First-principles data

aqueous [Sb(C3H2O4)(OH)4]⁻, octahedral, singlet, ligand bound by 2 carboxyl O; ligand, in any protonation state: malonate | B3LYP-D4/C-PCM with 12 explicit outer waters | mean bond length from Sb to the ligand's carboxyl O 2.080 Å | mean bond length from Sb to hydroxide 1.989 Å | number of hydrogen bonds donated to the outer waters 3 | number of hydrogen bonds accepted from the outer waters 9